First-principles data

According to r²SCAN, Ti4CoPd in P4/mmm has a shear modulus of 67.4 GPa, a Young's modulus of 175 GPa, a Poisson ratio of 0.30, a density of 6.51 g/cm³, a hydrostatic bulk modulus of 146 GPa and a universal anisotropy index of 0.82.
At the r²SCAN level, BaTiCuAs2 in I-4m2 shows a shear modulus of 33.1 GPa, a Young's modulus of 84.2 GPa, a Poisson ratio of 0.27, a density of 5.86 g/cm³, a hydrostatic bulk modulus of 61.5 GPa and a universal anisotropy index of 0.17.
According to r²SCAN+U, InCr(BF4)F2 in P1 has a shear modulus of 8.7 GPa, a Young's modulus of 21.9 GPa, a Poisson ratio of 0.26, a density of 3.28 g/cm³, a hydrostatic bulk modulus of 13.1 GPa and a universal anisotropy index of 3.2.
According to r²SCAN, Sr3GeO5 in I4/mcm has a shear modulus of 53.1 GPa, a Young's modulus of 133 GPa, a Poisson ratio of 0.25, a density of 5.19 g/cm³, a hydrostatic bulk modulus of 87.1 GPa and a universal anisotropy index of 0.27.